First-principles data

At the HSE06 level, a vacancy on the As sublattice in rhombohedral CdIn4As4Se in R3m, #160 (position 3a, x/a = 0, y/b = 0, z/c = 0.05) (remark: further charges may be stable) shows a transition level (3+/+) above Ev of 0.21 eV, a transition level (3+/+) below Ec of 0.23 eV, a donor level (+/0) above Ev of 0.43 eV and a donor level (+/0) below Ec of 0.00 eV.

According to r2SCAN+SOC, YNi4Pt in Cmmm has a magnetic anisotropy energy density of 0.27 MJ/m³ and an E_MCA of 0.035 meV per magnetic atom.

According to r2SCAN+rVV10, monolayer SnO contacted by W(111) (remark: the sheet didn't stay whole) has a VL shift on addition of the two-dimensional layer of -0.308 eV.

According to r2SCAN, the 197Au Mössbauer spectrum of Hf3Ru2Au in P4/mmm has an Au quadrupole splitting of 0.15 mm/s, an electric field gradient (EFG) Vzz at gold nuclei of 1.44 ×10²¹ V/m² and an Au quadrupolar asymmetry parameter ηQ of 0.00.

At the r2SCAN+SOC level, orthorhombic SrFe2B6 in Immm, #71 shows an orbital contribution to the Fe magnetic moment with spins oriented along [0 −0.62 1] of 0.018 μB and a m_orb(Fe) for M ∥ a of 0.030 μB.

According to HSE06, a vacancy on the H sublattice in monoclinic Hg(NO3)(OH) in P21/c, #14 has a donor level (+/0) above Ev of 1.34 eV, a donor level (+/0) below Ec of 2.44 eV, an acceptor level (0/−) above Ev of 1.47 eV and an acceptor level (0/−) below Ec of 2.31 eV.

At the r2SCAN level, tetragonal SrAgAu2Ga in I-4m2, #119 shows an electric field gradient (EFG) Vzz at gold nuclei of -20.2 ×10²¹ V/m², an Au quadrupolar asymmetry parameter ηQ of 0.31, a magnitude of the Au quadrupole coupling constant of 267 MHz and an Au NQR frequency ν_NQR (highest line) of 136 MHz.

According to r2SCAN, monoclinic Pd4AuBi in C2/m, #12 has an electric field gradient (EFG) Vzz at gold nuclei of 15.4 ×10²¹ V/m², an Au quadrupolar asymmetry parameter ηQ of 0.12, a magnitude of the Au quadrupole coupling constant of 203 MHz and an Au NQR frequency ν_NQR (highest line) of 102 MHz.

At the r2SCAN+rVV10 with HSE06 band edges level, orthorhombic Ir2Si(001)/rhombohedral Sb2TeSe2(0001) (remark: this method failed a lab check: a barrier's change between two metals on one substrate) shows a Schottky barrier to the conduction band of 0.07 eV and a Schottky barrier to the valence band of 0.26 eV.

According to HSE06+SOC, mobile electrons in monoclinic Re2SbO6 in C2/c, #15 has a 900 K Seebeck coefficient when doped to 1e+18 carriers per cubic centimeter of -4 uV/K, a 900 K Seebeck coefficient when doped to 1e+19 carriers per cubic centimeter of -4 uV/K and a 900 K Seebeck coefficient when doped to 1e+20 carriers per cubic centimeter of -4 uV/K.

According to r2SCAN+rVV10, rhombohedral Ba4Se3 in R-3m, #166 has a net magnetic moment μ of 0.00 μB per atom.

At the r2SCAN level, monoclinic Ni3Pt2Cu2 in C2/m, #12 shows an electric field gradient (EFG) Vzz at platinum nuclei of -2.90 ×10²¹ V/m² and a Pt quadrupolar asymmetry parameter ηQ of 0.57.

At the r2SCAN+rVV10 and r2SCAN level, monoclinic ordered AgInTe1.5Se0.5 in C2, #5 shows a polaron effective mass mp* (holes) of 0.29 m₀.

According to r2SCAN, tetragonal Ti4Mn3Ga in P4/mmm, #123 has a formation energy relative to the convex hull of 7 meV per atom.

At the HSE06+SOC level, hole-type charge carriers in trigonal ordered Mg0.8Cd0.2Te in P3m1, #156 shows a (PF/τ)_max (300 K, abs(S) ≥ 100 μV/K) of 1.4 ×10¹⁰ W/(m K² s), a (PF/τ)_max (600 K, abs(S) ≥ 100 μV/K) of 4.5 ×10¹⁰ W/(m K² s) and a (PF/τ)_max (900 K, abs(S) ≥ 100 μV/K) of 9.7 ×10¹⁰ W/(m K² s).

According to r2SCAN, Au-197 Mossbauer data on tetragonal Ni5AuGa4 in P4/mmm, #123 has an Au quadrupole splitting of 0.25 mm/s, an electric field gradient (EFG) Vzz at gold nuclei of 2.37 ×10²¹ V/m² and an Au quadrupolar asymmetry parameter ηQ of 0.00.

According to r2SCAN+SOC, rhombohedral Nb2V3Mn in R-3m, #166 has a magnetic anisotropy energy density of -0.21 MJ/m³ and an E_MCA of -0.12 meV per magnetic atom.

At the r2SCAN level, L10 MnIr in P4/mmm shows a magnitude of the Ir quadrupole coupling constant of 247 MHz and an Ir NQR frequency ν_NQR (highest line) of 123 MHz.

At the r2SCAN+U+rVV10 level, monoclinic AuTiF6 in C2/m, #12 shows an electric field gradient (EFG) Vzz at gold nuclei of -20.2 ×10²¹ V/m², an Au quadrupolar asymmetry parameter ηQ of 0.17, a magnitude of the Au quadrupole coupling constant of 268 MHz and an Au NQR frequency ν_NQR (highest line) of 134 MHz.

At the HSE06+SOC level, holes in BaSn2S3 in P21/m shows a 300 K Seebeck coefficient when doped to 1e+21 carriers per cubic centimeter of 11 uV/K.

According to r2SCAN+rVV10, monolayer Bi2Te3 contacted by Ga(010) has a VL shift on addition of the two-dimensional layer of -0.367 eV.

According to r2SCAN+rVV10, monoclinic Ba8BiP4 in C2/m, #12 has a B/G ratio of 2.60.

According to r2SCAN, BeTe(110) contacted by TaN has a specific interfacial energy of 0.86 J/m2.

According to r2SCAN+SOC, FeCoP in P-62m has a μ_orb of Fe (spins ∥ c) of 0.039 μB and a m_orb(Fe) for M ∥ a of 0.041 μB.